crystal, space group, case, functional, result, lab value
AgAlP2Se6, C2, -, HSE06, computed E_gap 1.99 eV, AgAlP2Se6 (monoclinic): band gap = 2.42 eV
Ba2SrMoO6, C2/m, -, HSE06, computed E_gap 3.53 eV, -
Ni3Pt7, P4/mmm, -, r2SCAN, computed E_gap 0.00 eV, -
Ba(AsF6)(BF4), Pnma, -, r2SCAN, magnetic moment 0.00 Bohr magnetons per atom, -
La2(CN2)3, C2/m, -, r2SCAN+rVV10, heat of formation -0.95 eV/atom, La2(CN2)3 (phase not stated): formation enthalpy = -229 kcal/mol (298 K)
GdTh5, Cmmm, -, r2SCAN, mass density 11.30 g/cm^3; energy above the convex hull of competing phases 45 meV/atom; energy of cohesion 5.56 eV/atom; Fermi-level density of states 1.26 per eV per atom, -
AlSiCN, Pmc21, -, r2SCAN+rVV10, magnetic moment 0.00 Bohr magnetons per atom, -
Cs2Zn3SnP4(001) slab, Ibam, -, r2SCAN, surface energy σ 0.27 J/m^2, -
PdV47N24(110) slab, Cm, -, r2SCAN, surface energy σ 2.88 J/m^2, -
Zr4CoCu, P4/mcc, -, LDA, shear modulus μ 23 GPa; Young's modulus (Y) 66 GPa, -
Sr(VO)2(PO4)2, Fdd2, -, HSE06, computed E_gap 3.38 eV, -
Y2CoGe4, Amm2, "(106) surface, no spin", r2SCAN, surface energy σ 1.14 J/m^2, -
AgZn3GaS5, C2221, -, "r2SCAN+U, scaled to measurement", r²SCAN+U emission energy Eem of Mn²⁺ 2.10 eV, -
SiSeS, P21/c, Fe-on-Si substitution, "r2SCAN+rVV10, against HSE06's band edges", donor ionisation energy (EC − ED) 3.33 eV; acceptor level position above Ev 1.29 eV; deepest defect level measured from the nearest band edge 1.29 eV, -
Cu3POSe3, Cm, -, r2SCAN, computed minimum direct band gap 0.74 eV; computed E_gap with SO coupling 0.50 eV, -
Nd2SbO2, I4/mmm, -, r2SCAN, compression modulus 73 GPa, -
SnGe2O6, C2/c, -, r2SCAN, heat of formation -1.74 eV/atom, -
GdNi3ZnB, P6/mmm, -, r2SCAN, elongation of the equilibrium morphology 1; flatness of the Wulff polyhedron 1.07; dominant facet family's share of the equilibrium crystal shape (ECS) area 36 %; weighted surface energy γ̄ (Wulff shape) 1.813 J/m^2; E_f of a 5 nm nanoparticle -0.314 eV/atom; particle sphericity from the Wulff construction 0.96, -
AgCuAl2O4, P-6m2, -, DD-r2SCANH with spin-orbit coupling, computed E_gap 2.76 eV, -
MgIn2O4, Imma, -, r2SCAN, mass density 6.02 g/cm^3; energy above the convex hull of competing phases 33 meV/atom; energy of cohesion 4.69 eV/atom, -
Y10Ga3Si3, P-62m, -, r2SCAN+rVV10, elongation of the equilibrium morphology 1; flatness of the Wulff polyhedron 1.13; dominant facet family's share of the equilibrium crystal shape (ECS) area 34 %; weighted surface energy γ̄ (Wulff shape) 1.369 J/m^2; E_f of a 5 nm nanoparticle -0.433 eV/atom; particle sphericity from the Wulff construction 0.98, -
SrHgAs2O7, P-1, -, r2SCAN, average volume per atom 14.1 Å³/atom, -
Mn2Pd5Au5, C2/m, -, r2SCAN, maximum local magnetic moment 4.27 μ_B; saturation magnetisation μ_0M_s 0.57 T; magnitude of the spin polarisation of the Fermi-level density of states 3 %; E(lowest non-FM order) − E(FM) 9 meV per magnetic atom, -
Sn16SeS31, R3m, -, r2SCANh, average volume per atom 23.6 Å³/atom, -
Ni2SbTe2, P63/mmc, -, r2SCAN+rVV10, heat of formation -0.28 eV/atom, -
Y2N, P-3m1, no spin, rev-vdW-DF2, heat of formation -1.18 eV/atom, -
Ba2GaSnN, P21/m, -, r2SCAN, compression modulus 40 GPa, -
KTl2BSe3, P21/m, -, HSE06, computed minimum direct band gap 1.54 eV; computed E_gap with SO coupling 1.32 eV, -
Rb3AuPb4, Pmmn, -, r2SCAN, shear modulus μ 7 GPa; Young's modulus (Y) 18 GPa, -
Ca4Cu3Zn2P5, P63/mmc, -, r2SCAN+rVV10, compression modulus 81 GPa, -
YPt2Si2(112) slab, P4/nmm, -, r2SCAN, hydrogen adsorption energy calculated with the r²SCAN functional -0.37 eV; oxygen adsorption energy calculated with the r²SCAN functional -1.58 eV; r2SCAN-calculated ΔΔE_ads(H − O) 1.20 eV, -
Zn8GeSi7Sb16, I-4, -, HSEsol, computed E_gap 0.94 eV, -